DFT results

crystal; symmetry; system; functional; remark; result
WRh; Pmma; -; DFT (PBEsol); -; "electronic DOS in a window of about ±0.4 eV centered on the Fermi energy 0.585 states/eV per atom; Hill-averaged shear modulus GH 166.9 GPa; VRH Young's modulus 426.9 GPa; ν (Hill average) 0.279; longitudinal sound speed in the polycrystalline material 5.747 km s⁻¹; transverse elastic wave velocity in the polycrystal 3.181 km s⁻¹"
IrRhCoCu; P3m1; spins up-up-down-down; DFT (PBEsol); -; "electronic DOS in a window of about ±0.4 eV centered on the Fermi energy 1.470 states/eV per atom; largest local spin magnetic moment μ_spin 1.370 μ_B"
Ta4Te7S; Pm; +4.5% (001) biaxial strain, out-of-plane dimension fixed; optB88-vdW; -; electronic DOS in a window of about ±0.4 eV centered on the Fermi energy 0.595 states/eV per atom
MnCdAl2; I4/mmm; -; DFT (LDA); -; "electronic DOS in a window of about ±0.4 eV centered on the Fermi energy 0.308 states/eV per atom; largest local spin magnetic moment μ_spin 2.078 μ_B; MAE (positive for easy axis) -0.028 meV per atom; magnetocrystalline anisotropy constant K (K > 0 for an easy axis) -0.310 MJ/m³; local orbital moment on the most magnetic species 0.035 μ_B"
TaTiC; R3m; -; DFT (r2SCAN); -; electronic DOS in a window of about ±0.4 eV centered on the Fermi energy 0.606 states/eV per atom
Mg5NbO6; C2/m; -; DFT (r2SCAN); doubtful: a missing or small moment may come from starting with too little spin, or none; "electronic DOS in a window of about ±0.4 eV centered on the Fermi energy 0.568 states/eV per atom; Hill-averaged shear modulus GH 63.90 GPa; VRH Young's modulus 170.8 GPa"
GeSi3C3Sn; P3m1; -3% strain applied along the [0001] axis; DFT (r2SCAN); -; "electronic DOS in a window of about ±0.4 eV centered on the Fermi energy 0.099 states/eV per atom; uniaxial normal stress (compression negative) -10.99 GPa"
Ta5Ga6; Cmmm; pressure: 10 GPa; DFT (r2SCAN); -; electronic DOS in a window of about ±0.4 eV centered on the Fermi energy 0.391 states/eV per atom
Zr2Ti3Ge4; P21/c; -; DFT (PBEsol); -; electronic DOS in a window of about ±0.4 eV centered on the Fermi energy 0.612 states/eV per atom
Ir2ZnAl; P42/mmc; -; DFT (LDA); doubtful; electronic DOS in a window of about ±0.4 eV centered on the Fermi energy 0.301 states/eV per atom
Mg2Ge3ZnS6; P2/m; lattice parameters set to Mg2Cd3ZnS6 values; BLYP; -; electronic DOS in a window of about ±0.4 eV centered on the Fermi energy 0.049 states/eV per atom
Cr4ZrSe8; P-3m1; biaxially strained by +0.75% in the (0001) plane; DFT (PBEsol); -; "electronic DOS in a window of about ±0.4 eV centered on the Fermi energy 0.422 states/eV per atom; spin polarization around the Fermi energy 54.20 %; largest local spin magnetic moment μ_spin 2.760 μ_B; E(ε) − E(0) 0.735 meV per atom; average in-plane stress (σxx + σyy)/2 (tensile > 0) 0.901 GPa"
Hf3Zr2VN6; P3m1; +1% biaxial strain in the (0001) plane; HLE17; -; electronic DOS in a window of about ±0.4 eV centered on the Fermi energy 0.489 states/eV per atom
V3C; Pnma; -; DFT (PBEsol); -; "electronic DOS in a window of about ±0.4 eV centered on the Fermi energy 0.818 states/eV per atom; relative energy vs. the Cmcm polymorph 10.07 meV per atom"
Zr3Pd3Al2Ga; Amm2; Amm2 ordered phase, 50% dissimilar pairs; DFT (r2SCAN); -; "electronic DOS in a window of about ±0.4 eV centered on the Fermi energy 0.455 states/eV per atom; ΔE relative to the Amm2 ordered structure (33% unlike pairs) -0.672 meV per atom"
SnIn4Te7; P-3m1; -; DFT (LDA); -; electronic DOS in a window of about ±0.4 eV centered on the Fermi energy 0.391 states/eV per atom